Al<sub>3</sub>N<sub>5</sub>Sc<sub>2</sub> (Imm2, #44) was studied in r²SCAN, where its formation energy from the elements equals -1.63 eV/atom.